Simulation summary

formula; symmetry; system; method; wavenumber below which modes carry 50% of the heat in a polycrystal with 100 nm grains [cm-1]; wavenumber below which modes carry 90% of the heat in a polycrystal with 100 nm grains [cm-1]
LaAcO2Te; I4mm; at 300 K; r²SCAN; 69; 327
perovskite calcium manganite; Pnma; absolute temperature 300 K; r2SCAN+U; 122; 330